Task: estimate the DFT (PBEsol) result for monoclinic Sn2MoHfS8 (C2/m, No. 12).
Answer: mean atomic volume 22.3 Å3/atom

Task: estimate the DFT (PBEsol) result for orthorhombic Ni2MnSc2 (Immm, No. 71) (remark: not the ground state).
Answer: R(589 nm) 56.54 %, refractive index at 589 nm 3.155, imaginary refractive index (589 nm) 3.432, refractive index at 193 nm 0.850 and imaginary refractive index (193 nm) 1.940